Compound	System	Theory	Remark	Result
hydroxylated monoclinic HfO2(-111), with 2.3 terminal OH and 2.3 bridging OH per nm²	Hf atom (in C9H23HfN3; bonded to 3 N, and to 2 O of the surface) of the adsorbed product of the step O-Hf(NEtMe)3* + O → O-Hf(NEtMe)2(NMeCHMe)* + OH (earlier: Hf(NEtMe)4 binds at O-H and loses NEtMe as HNEtMe), coverage 0.76 per nm²	r²SCAN+rVV10	the product may have lower forms	shortest bond length Hf-N 2.12 Å; longest bond length Hf-N 2.20 Å; shortest bond length Hf-O (to the surface) 1.91 Å; longest bond length Hf-O (to the surface) 2.16 Å; height above the adsorbate-free surface's top heavy atom 0.8 Å
B GB diffusion in fcc Cu (along the Σ3(111)[1-10] STGB)	-	r2SCAN	this method missed its lab check	migration barrier of the interstitial B (along [1-10]) 0.73 eV; migration barrier of the interstitial B (along [11-2]) 0.73 eV